Relaxed structures from a DFT study of interstitial He at the 1/2⟨110⟩ edge dislocation in Au (Fm-3m)

They can include metastable forms and reference structures, such as a clean host or a free molecule. Learned potentials proposed many of the starting structures, and made any amorphous part.

The defect in the dipole's cell (Au744He), relaxed in PBEsol with the first 506 atoms held:
745
Lattice="45.2454 0 0 0.075 28.1256 2.5003 0 0 10.0012" pbc="T T T"
Au 8.725 1.284 0.74
Au 23.876 1.319 0.722
Au 11.742 1.388 0.701
Au 14.77 1.437 0.68
Au 17.816 1.442 0.676
Au 20.855 1.407 0.688
Au 36.059 7.801 0.727
Au 38.954 7.782 0.73
Au 41.85 7.791 0.73
Au 44.748 7.834 0.726
Au 2.397 7.917 0.72
Au 30.279 7.947 0.721
Au 33.164 7.853 0.723
Au 5.265 8.04 0.729
Au 27.429 8.082 0.746
Au 2.692 1.002 0.824
Au 5.706 1.143 0.784
Au 8.085 8.195 0.786
Au 24.631 8.24 0.828
Au 44.934 0.892 0.854
Au 10.857 8.327 0.906
Au 21.872 8.342 0.965
Au 19.122 8.338 1.106
Au 13.607 8.359 1.054
Au 16.362 8.323 1.15
Au 13.216 3.692 1.431
Au 16.287 3.703 1.404
Au 19.368 3.695 1.414
Au 7.133 3.493 1.539
Au 25.469 3.533 1.517
Au 10.166 3.622 1.484
Au 22.427 3.647 1.46
Au 1.121 3.234 1.616
Au 43.388 3.154 1.634
Au 4.117 3.352 1.584
Au 40.397 10.148 1.553
Au 0.866 10.234 1.57
Au 34.683 10.187 1.561
Au 37.539 10.153 1.553
Au 43.256 10.17 1.56
Au 3.706 10.35 1.588
Au 31.834 10.263 1.575
Au 29.002 10.393 1.602
Au 6.524 10.511 1.628
Au 26.188 10.561 1.65
Au 0.771 17.392 1.59
Au 9.333 10.673 1.691
Au 23.378 10.706 1.72
Au 3.58 17.543 1.659
Au 6.395 17.71 1.705
Au 9.23 17.838 1.727
Au 12.082 17.915 1.736
Au 14.941 17.947 1.742
Au 17.8 17.95 1.741
Au 20.657 17.926 1.733
Au 23.508 17.863 1.718
Au 12.148 10.764 1.77
Au 14.959 10.774 1.836
Au 17.758 10.766 1.849
Au 20.563 10.766 1.799
Au 14.734 5.961 2.128
Au 17.836 5.956 2.11
Au 11.62 5.932 2.216
Au 20.948 5.943 2.174
Au 27.104 5.74 2.337
Au 8.536 5.837 2.303
Au 24.056 5.868 2.272
Au 38.944 5.437 2.425
Au 33.065 5.519 2.405
Au 36.009 5.46 2.419
Au 41.877 5.451 2.424
Au 44.818 5.5 2.414
Au 2.53 5.586 2.391
Au 30.101 5.614 2.378
Au 5.511 5.705 2.356
Au 41.815 12.536 2.389
Au 44.653 12.575 2.41
Au 2.242 12.672 2.435
Au 22.379 27.209 2.439
Au 13.37 27.258 2.431
Au 16.373 27.289 2.425
Au 19.377 27.273 2.427
Au 5.064 12.825 2.466
Au 27.656 12.873 2.475
Au 7.881 12.995 2.504
Au 24.837 13.035 2.514
Au 10.707 13.117 2.546
Au 2.024 19.863 2.49
Au 4.35 26.916 2.527
Au 7.366 27.061 2.485
Au 10.372 27.181 2.451
Au 22.01 13.134 2.558
Au 13.537 13.169 2.586
Au 16.361 13.175 2.608
Au 19.182 13.169 2.596
Au 4.832 20.02 2.564
Au 7.691 20.152 2.58
Au 10.581 20.245 2.574
Au 13.479 20.298 2.568
Au 16.376 20.317 2.565
Au 19.271 20.307 2.564
Au 22.166 20.265 2.566
Au 1.331 26.782 2.569
Au 10.233 1.343 3.22
Au 25.387 1.255 3.243
Au 13.253 1.419 3.188
Au 16.292 1.444 3.176
Au 19.338 1.43 3.18
Au 22.366 1.37 3.203
Au 34.611 7.822 3.225
Au 37.507 7.788 3.229
Au 40.402 7.783 3.231
Au 43.299 7.808 3.229
Au 0.952 7.87 3.223
Au 31.719 7.895 3.221
Au 3.836 7.973 3.221
Au 28.848 8.009 3.228
Au 6.682 8.115 3.25
Au 1.189 0.941 3.341
Au 4.198 1.07 3.305
Au 7.216 1.216 3.263
Au 26.023 8.162 3.279
Au 9.475 8.27 3.34
Au 0.808 15.003 3.265
Au 3.63 15.142 3.306
Au 6.448 15.313 3.343
Au 23.248 8.304 3.393
Au 9.273 15.454 3.371
Au 12.109 15.536 3.394
Au 20.619 15.545 3.396
Au 23.454 15.48 3.37
Au 14.947 15.566 3.411
Au 17.783 15.567 3.412
Au 6.047 22.423 3.434
Au 9.021 22.534 3.402
Au 11.973 22.612 3.381
Au 20.78 22.63 3.375
Au 14.911 22.654 3.371
Au 17.844 22.66 3.369
Au 12.233 8.358 3.48
Au 20.498 8.352 3.541
Au 3.036 22.29 3.481
Au 14.983 8.34 3.616
Au 17.743 8.322 3.647
Au 14.748 3.701 3.913
Au 17.829 3.701 3.905
Au 20.9 3.68 3.934
Au 26.984 3.461 4.044
Au 8.648 3.562 4.013
Au 23.95 3.597 3.988
Au 11.689 3.666 3.956
Au 41.903 3.13 4.138
Au 44.876 3.189 4.128
Au 2.616 3.289 4.102
Au 5.622 3.421 4.063
Au 38.968 10.148 4.053
Au 33.257 10.219 4.068
Au 36.11 10.166 4.057
Au 41.827 10.155 4.056
Au 44.685 10.196 4.064
Au 2.288 10.285 4.078
Au 30.415 10.321 4.086
Au 5.117 10.426 4.105
Au 27.593 10.475 4.123
Au 2.176 17.46 4.127
Au 7.929 10.596 4.157
Au 24.784 10.642 4.183
Au 10.74 10.73 4.23
Au 4.986 17.629 4.186
Au 7.81 17.78 4.218
Au 10.655 17.883 4.233
Au 13.511 17.936 4.24
Au 19.228 17.942 4.238
Au 22.084 17.901 4.227
Au 16.371 17.952 4.243
Au 4.433 24.638 4.248
Au 7.445 24.777 4.207
Au 10.434 24.886 4.177
Au 22.317 24.912 4.167
Au 13.409 24.956 4.161
Au 16.376 24.985 4.156
Au 19.343 24.97 4.157
Au 21.971 10.748 4.261
Au 13.555 10.776 4.307
Au 19.159 10.769 4.331
Au 1.404 24.503 4.301
Au 16.359 10.767 4.351
Au 16.286 5.958 4.608
Au 19.389 5.955 4.633
Au 22.508 5.913 4.725
Au 13.179 5.955 4.667
Au 7.017 5.772 4.833
Au 25.588 5.808 4.809
Au 10.07 5.893 4.764
Au 37.477 5.444 4.924
Au 40.41 5.44 4.926
Au 1.049 5.539 4.904
Au 34.539 5.485 4.914
Au 43.346 5.471 4.921
Au 4.016 5.642 4.875
Au 31.586 5.562 4.893
Au 28.608 5.674 4.86
Au 43.234 12.549 4.899
Au 0.826 12.616 4.923
Au 11.871 27.226 4.939
Au 20.878 27.247 4.931
Au 14.871 27.28 4.927
Au 17.875 27.287 4.926
Au 3.654 12.743 4.95
Au 6.472 12.912 4.985
Au 26.247 12.959 4.994
Au 9.293 13.065 5.025
Au 23.424 13.094 5.036
Au 3.421 19.942 5.036
Au 2.84 26.845 5.049
Au 5.859 26.99 5.006
Au 8.871 27.126 4.967
Au 23.88 27.16 4.952
Au 12.122 13.151 5.067
Au 14.95 13.175 5.101
Au 17.771 13.173 5.106
Au 20.595 13.158 5.079
Au 6.256 20.09 5.077
Au 9.134 20.204 5.078
Au 12.03 20.277 5.071
Au 14.928 20.312 5.066
Au 17.823 20.316 5.064
Au 20.719 20.291 5.065
Au 8.725 1.284 5.741
Au 23.876 1.319 5.722
Au 11.742 1.388 5.702
Au 14.77 1.437 5.68
Au 17.816 1.442 5.676
Au 20.855 1.407 5.689
Au 36.059 7.801 5.728
Au 38.954 7.782 5.73
Au 41.85 7.791 5.731
Au 44.748 7.834 5.727
Au 2.397 7.917 5.721
Au 30.279 7.947 5.722
Au 33.164 7.853 5.723
Au 5.265 8.04 5.729
Au 27.429 8.082 5.746
Au 44.638 14.96 5.743
Au 2.692 1.002 5.825
Au 5.706 1.143 5.785
Au 8.085 8.195 5.787
Au 24.631 8.24 5.829
Au 2.22 15.065 5.786
Au 5.039 15.228 5.826
Au 44.934 0.892 5.855
Au 10.857 8.327 5.907
Au 7.859 15.39 5.858
Au 24.869 15.425 5.856
Au 10.69 15.503 5.884
Au 22.037 15.52 5.884
Au 13.528 15.556 5.904
Au 16.365 15.569 5.914
Au 19.2 15.56 5.907
Au 7.538 22.482 5.917
Au 10.499 22.578 5.89
Au 13.443 22.638 5.875
Au 19.311 22.649 5.871
Au 22.252 22.601 5.881
Au 16.378 22.661 5.87
Au 21.872 8.342 5.966
Au 1.511 22.229 6.014
Au 4.548 22.358 5.955
Au 19.122 8.338 6.106
Au 13.607 8.359 6.054
Au 16.362 8.323 6.15
Au 13.216 3.692 6.431
Au 16.287 3.703 6.404
Au 19.368 3.695 6.415
Au 7.133 3.493 6.54
Au 25.469 3.533 6.517
Au 10.166 3.622 6.485
Au 22.427 3.648 6.46
Au 1.121 3.234 6.617
Au 43.388 3.154 6.635
Au 4.117 3.352 6.585
Au 40.397 10.148 6.554
Au 0.866 10.234 6.57
Au 34.683 10.187 6.562
Au 37.539 10.153 6.554
Au 43.256 10.17 6.56
Au 3.706 10.35 6.589
Au 31.834 10.263 6.576
Au 29.002 10.393 6.602
Au 6.524 10.511 6.628
Au 26.188 10.561 6.65
Au 0.771 17.392 6.591
Au 9.333 10.673 6.692
Au 23.378 10.706 6.721
Au 3.58 17.543 6.66
Au 6.395 17.71 6.705
Au 9.23 17.838 6.727
Au 12.082 17.915 6.737
Au 14.941 17.947 6.742
Au 17.8 17.95 6.742
Au 20.657 17.926 6.733
Au 23.508 17.863 6.719
Au 5.942 24.71 6.727
Au 8.942 24.836 6.69
Au 11.923 24.926 6.667
Au 20.829 24.947 6.661
Au 14.893 24.976 6.658
Au 17.859 24.983 6.656
Au 12.148 10.764 6.77
Au 14.959 10.774 6.837
Au 17.758 10.766 6.85
Au 20.563 10.766 6.8
Au 2.92 24.567 6.774
Au 14.734 5.961 7.129
Au 17.836 5.956 7.11
Au 11.62 5.933 7.217
Au 20.948 5.943 7.175
Au 27.104 5.74 7.338
Au 8.536 5.837 7.304
Au 24.056 5.868 7.272
Au 38.944 5.437 7.426
Au 33.065 5.519 7.405
Au 36.009 5.46 7.42
Au 41.877 5.451 7.425
Au 44.818 5.5 7.414
Au 2.53 5.586 7.392
Au 30.101 5.614 7.378
Au 5.511 5.705 7.356
Au 41.815 12.536 7.39
Au 44.653 12.575 7.411
Au 2.242 12.672 7.436
Au 22.379 27.209 7.44
Au 13.37 27.258 7.432
Au 16.373 27.289 7.426
Au 19.377 27.273 7.427
Au 5.064 12.825 7.467
Au 27.656 12.873 7.475
Au 7.881 12.995 7.505
Au 24.837 13.035 7.515
Au 10.707 13.117 7.547
Au 2.024 19.863 7.491
Au 4.35 26.916 7.527
Au 7.366 27.061 7.486
Au 10.372 27.181 7.452
Au 22.01 13.134 7.559
Au 13.537 13.169 7.587
Au 16.361 13.175 7.608
Au 19.182 13.169 7.597
Au 4.832 20.02 7.564
Au 7.691 20.152 7.581
Au 10.581 20.245 7.575
Au 13.479 20.298 7.568
Au 16.376 20.317 7.565
Au 19.271 20.307 7.565
Au 22.166 20.265 7.567
Au 1.331 26.782 7.57
Au 10.233 1.343 8.22
Au 25.387 1.255 8.244
Au 13.253 1.419 8.188
Au 16.292 1.444 8.177
Au 19.338 1.43 8.18
Au 22.366 1.37 8.203
Au 34.611 7.822 8.226
Au 37.507 7.788 8.23
Au 40.402 7.783 8.231
Au 43.299 7.808 8.229
Au 0.952 7.87 8.224
Au 31.719 7.895 8.221
Au 3.836 7.973 8.222
Au 28.848 8.009 8.229
Au 1.189 0.941 8.341
Au 4.198 1.07 8.306
Au 7.216 1.216 8.263
Au 6.682 8.115 8.25
Au 26.023 8.162 8.279
Au 9.475 8.27 8.34
Au 0.808 15.003 8.265
Au 3.63 15.142 8.307
Au 6.448 15.313 8.344
Au 23.248 8.304 8.393
Au 9.273 15.454 8.372
Au 12.109 15.536 8.395
Au 20.619 15.545 8.397
Au 23.454 15.48 8.37
Au 14.947 15.566 8.411
Au 17.783 15.567 8.413
Au 6.047 22.423 8.435
Au 9.021 22.534 8.402
Au 11.973 22.612 8.381
Au 20.78 22.63 8.375
Au 14.911 22.654 8.372
Au 17.844 22.66 8.37
Au 12.233 8.358 8.481
Au 20.498 8.352 8.541
Au 3.036 22.29 8.481
Au 14.983 8.34 8.616
Au 17.743 8.322 8.647
Au 14.749 3.701 8.913
Au 17.829 3.701 8.905
Au 20.9 3.68 8.934
Au 26.984 3.461 9.044
Au 8.648 3.562 9.013
Au 23.95 3.597 8.989
Au 11.689 3.666 8.957
Au 41.903 3.13 9.139
Au 44.876 3.189 9.128
Au 2.616 3.289 9.102
Au 5.622 3.421 9.064
Au 38.968 10.148 9.053
Au 33.257 10.219 9.068
Au 36.11 10.166 9.057
Au 41.827 10.155 9.056
Au 44.685 10.196 9.065
Au 2.288 10.285 9.078
Au 30.415 10.321 9.087
Au 5.117 10.426 9.106
Au 27.593 10.475 9.123
Au 2.176 17.46 9.128
Au 7.928 10.596 9.157
Au 24.784 10.642 9.183
Au 10.74 10.73 9.23
Au 4.986 17.629 9.186
Au 7.81 17.78 9.219
Au 10.655 17.883 9.233
Au 13.511 17.936 9.24
Au 19.228 17.942 9.238
Au 22.084 17.901 9.227
Au 16.371 17.952 9.243
Au 4.433 24.638 9.249
Au 7.445 24.777 9.207
Au 10.434 24.886 9.177
Au 22.317 24.912 9.168
Au 13.409 24.956 9.161
Au 16.376 24.985 9.156
Au 19.343 24.97 9.158
Au 21.971 10.748 9.261
Au 13.555 10.776 9.308
Au 19.159 10.769 9.332
Au 1.404 24.503 9.301
Au 16.359 10.767 9.352
Au 16.286 5.958 9.609
Au 19.389 5.955 9.633
Au 22.508 5.913 9.726
Au 13.179 5.955 9.667
Au 7.017 5.772 9.833
Au 25.588 5.808 9.81
Au 10.07 5.893 9.765
Au 37.477 5.444 9.924
Au 40.41 5.44 9.926
Au 1.049 5.539 9.905
Au 34.539 5.485 9.914
Au 43.346 5.471 9.921
Au 4.016 5.642 9.875
Au 31.586 5.562 9.893
Au 28.608 5.674 9.86
Au 43.234 12.549 9.9
Au 0.826 12.616 9.923
Au 11.871 27.226 9.94
Au 20.878 27.247 9.932
Au 14.871 27.28 9.928
Au 17.875 27.287 9.926
Au 3.654 12.743 9.951
Au 6.472 12.912 9.985
Au 26.247 12.959 9.995
Au 9.293 13.065 10.026
Au 23.424 13.094 10.037
Au 3.421 19.942 10.036
Au 2.84 26.845 10.049
Au 5.859 26.99 10.006
Au 8.871 27.126 9.967
Au 23.88 27.16 9.953
Au 12.122 13.151 10.068
Au 14.95 13.175 10.101
Au 17.771 13.173 10.107
Au 20.595 13.158 10.08
Au 6.256 20.09 10.078
Au 9.134 20.204 10.079
Au 12.03 20.277 10.071
Au 14.928 20.312 10.066
Au 17.823 20.316 10.065
Au 20.719 20.291 10.066
Au 44.638 14.96 10.743
Au 2.22 15.065 10.787
Au 5.039 15.228 10.826
Au 7.859 15.39 10.859
Au 24.869 15.425 10.856
Au 10.69 15.503 10.884
Au 22.037 15.52 10.884
Au 13.528 15.556 10.905
Au 16.365 15.569 10.915
Au 19.2 15.56 10.907
Au 7.538 22.482 10.917
Au 10.499 22.578 10.89
Au 13.443 22.638 10.875
Au 19.311 22.649 10.872
Au 22.252 22.601 10.882
Au 16.378 22.661 10.87
Au 1.511 22.229 11.014
Au 4.548 22.358 10.956
Au 5.941 24.71 11.727
Au 8.942 24.836 11.691
Au 11.923 24.926 11.668
Au 20.829 24.947 11.661
Au 14.893 24.976 11.658
Au 17.859 24.983 11.656
Au 2.92 24.567 11.774
Au 35.924 0.821 0.845
Au 32.948 0.906 0.801
Au 29.936 1.048 0.777
Au 26.902 1.197 0.759
Au 38.943 0.832 0.871
Au 41.934 0.839 0.867
Au 34.789 17.332 1.542
Au 37.444 3.118 1.634
Au 40.418 3.128 1.638
Au 34.486 3.166 1.617
Au 31.513 3.26 1.588
Au 28.503 3.394 1.558
Au 31.969 17.409 1.59
Au 29.166 17.582 1.643
Au 26.345 17.735 1.685
Au 39.01 19.75 2.242
Au 36.266 19.734 2.296
Au 41.763 19.709 2.296
Au 33.483 19.768 2.344
He 34.958 22.102 2.322
Au 36.139 12.541 2.395
Au 38.977 12.522 2.385
Au 33.303 12.597 2.417
Au 30.475 12.711 2.443
Au 44.509 19.741 2.39
Au 30.703 19.901 2.457
Au 27.882 20.043 2.513
Au 25.035 20.171 2.548
Au 34.475 26.666 2.533
Au 31.44 26.824 2.481
Au 28.394 26.989 2.485
Au 25.38 27.112 2.467
Au 37.531 26.692 2.619
Au 40.543 26.674 2.622
Au 43.57 26.706 2.617
Au 34.747 14.945 3.233
Au 37.576 14.91 3.207
Au 40.398 14.907 3.206
Au 43.226 14.927 3.228
Au 34.434 0.851 3.325
Au 31.448 0.972 3.29
Au 28.421 1.122 3.268
Au 31.922 15.036 3.271
Au 29.104 15.187 3.304
Au 26.284 15.349 3.34
Au 32.478 22.191 3.336
Au 37.409 0.798 3.351
Au 40.444 0.837 3.38
Au 43.444 0.865 3.366
Au 29.527 22.34 3.361
Au 26.626 22.461 3.382
Au 23.709 22.563 3.382
Au 45.224 22.178 3.567
Au 42.161 22.128 3.686
Au 39.154 22.135 3.761
Au 36.197 17.299 4.011
Au 39.001 17.303 3.987
Au 41.803 17.298 4.012
Au 35.965 3.135 4.125
Au 38.923 3.11 4.135
Au 33.004 3.208 4.105
Au 30.012 3.324 4.073
Au 44.613 17.341 4.062
Au 33.382 17.371 4.065
Au 30.575 17.509 4.118
Au 36.333 22.101 4.132
Au 27.758 17.661 4.165
Au 24.928 17.801 4.202
Au 34.431 24.331 4.173
Au 31.301 24.577 4.178
Au 28.273 24.713 4.2
Au 25.29 24.825 4.187
Au 40.6 24.42 4.426
Au 43.627 24.425 4.376
Au 37.591 24.463 4.437
Au 34.889 19.724 4.779
Au 37.653 19.711 4.778
Au 40.395 19.729 4.761
Au 43.14 19.716 4.84
Au 37.558 12.529 4.889
Au 40.397 12.522 4.886
Au 31.889 12.649 4.929
Au 34.721 12.566 4.905
Au 0.643 19.79 4.944
Au 32.128 19.848 4.905
Au 29.065 12.788 4.957
Au 29.303 19.97 4.983
Au 26.464 20.11 5.033
Au 32.962 26.741 4.985
Au 29.92 26.906 4.987
Au 26.888 27.052 4.979
Au 23.599 20.221 5.058
Au 35.942 26.623 5.071
Au 39.054 26.695 5.144
Au 42.071 26.693 5.129
Au 45.079 26.737 5.095
Au 36.16 14.926 5.722
Au 38.986 14.907 5.704
Au 41.809 14.914 5.715
Au 35.927 0.819 5.834
Au 38.902 0.791 5.849
Au 32.951 0.903 5.808
Au 29.939 1.044 5.776
Au 26.903 1.194 5.757
Au 33.336 14.988 5.753
Au 30.512 15.107 5.786
Au 27.695 15.269 5.822
Au 34.087 22.142 5.845
Au 31.001 22.274 5.781
Au 41.939 0.843 5.878
Au 28.096 22.399 5.875
Au 25.176 22.515 5.883
Au 43.69 22.145 6.126
Au 40.632 22.127 6.232
Au 34.792 17.343 6.541
Au 37.595 17.311 6.497
Au 40.398 17.301 6.496
Au 43.206 17.311 6.535
Au 37.675 22.114 6.512
Au 37.446 3.116 6.631
Au 40.407 3.114 6.633
Au 34.489 3.164 6.619
Au 31.514 3.261 6.587
Au 28.504 3.392 6.558
Au 31.977 17.434 6.586
Au 29.166 17.582 6.641
Au 26.345 17.735 6.685
Au 32.844 24.506 6.666
Au 29.792 24.637 6.697
Au 26.783 24.769 6.694
Au 23.801 24.874 6.678
Au 35.863 24.244 6.791
Au 45.14 24.455 6.838
Au 39.094 24.424 6.949
Au 42.118 24.414 6.905
Au 39.016 19.724 7.263
Au 41.765 19.718 7.293
Au 36.24 19.764 7.276
Au 36.14 12.542 7.396
Au 38.977 12.523 7.386
Au 33.304 12.598 7.416
Au 30.475 12.71 7.441
Au 44.509 19.74 7.393
Au 33.511 19.777 7.358
Au 30.705 19.898 7.436
Au 27.884 20.042 7.511
Au 25.035 20.171 7.546
Au 34.468 26.665 7.53
Au 31.442 26.818 7.493
Au 28.403 26.979 7.483
Au 25.381 27.111 7.468
Au 37.439 26.595 7.567
Au 40.559 26.684 7.642
Au 43.574 26.706 7.618
Au 32.407 22.203 8.134
Au 34.749 14.946 8.234
Au 37.575 14.917 8.208
Au 40.396 14.91 8.207
Au 43.225 14.928 8.228
Au 34.44 0.853 8.328
Au 31.447 0.973 8.287
Au 28.42 1.123 8.266
Au 31.921 15.033 8.266
Au 29.103 15.184 8.304
Au 26.284 15.348 8.34
Au 37.426 0.812 8.352
Au 40.42 0.816 8.359
Au 43.439 0.865 8.369
Au 29.543 22.333 8.358
Au 26.636 22.459 8.378
Au 23.712 22.563 8.383
Au 45.232 22.177 8.563
Au 42.166 22.131 8.673
Au 35.983 22.116 8.836
Au 39.148 22.123 8.857
Au 36.2 17.315 9.012
Au 38.994 17.315 8.993
Au 41.801 17.299 9.012
Au 35.969 3.136 9.128
Au 38.931 3.115 9.133
Au 33.004 3.209 9.103
Au 30.011 3.323 9.072
Au 44.612 17.341 9.062
Au 33.38 17.358 9.058
Au 30.567 17.495 9.115
Au 27.754 17.659 9.166
Au 24.927 17.8 9.203
Au 31.311 24.548 9.208
Au 28.281 24.708 9.195
Au 25.292 24.824 9.185
Au 34.403 24.409 9.253
Au 37.497 24.372 9.375
Au 40.608 24.416 9.432
Au 43.631 24.427 9.377
Au 34.88 19.695 9.83
Au 40.387 19.716 9.766
Au 43.135 19.719 9.84
Au 37.618 19.779 9.76
Au 37.558 12.53 9.889
Au 40.397 12.521 9.885
Au 31.889 12.646 9.929
Au 34.722 12.564 9.906
Au 0.641 19.79 9.944
Au 32.077 19.798 9.891
Au 29.063 12.783 9.958
Au 29.288 19.968 9.985
Au 26.456 20.109 10.032
Au 32.954 26.735 10.01
Au 29.921 26.903 9.985
Au 26.89 27.05 9.976
Au 23.598 20.221 10.058
Au 38.998 26.647 10.097
Au 35.974 26.665 10.059
Au 42.067 26.692 10.134
Au 45.078 26.738 10.098
Au 33.672 22.074 10.498
Au 36.161 14.926 10.72
Au 38.988 14.904 10.701
Au 41.81 14.914 10.715
Au 33.335 14.981 10.751
Au 30.509 15.095 10.785
Au 27.694 15.269 10.824
Au 30.944 22.264 10.859
Au 28.081 22.4 10.874
Au 25.175 22.515 10.881
Au 43.703 22.147 11.119
Au 40.676 22.12 11.239
Au 37.58 22.13 11.334
Au 37.603 17.304 11.491
Au 40.397 17.301 11.497
Au 43.206 17.311 11.535
Au 32.869 24.454 11.716
Au 29.768 24.654 11.702
Au 26.777 24.772 11.693
Au 23.801 24.874 11.677
Au 36.05 24.427 11.829
Au 45.141 24.457 11.841
Au 39.066 24.406 11.912
Au 42.115 24.415 11.91
